| compound | symmetry | functional | remark | highest-frequency Γ mode without LO–TO splitting [cm^-1] |
|---|---|---|---|---|
| Al$_2$In$_2$N$_3$Sb | Pmm2, no. 25 | HSE06 hybrid DFT | without LO-TO splitting | 729 |
| Pd$_2$Ta$_3$ | I4/mmm, no. 139 | EAM (force field) | without LO-TO splitting | 160 |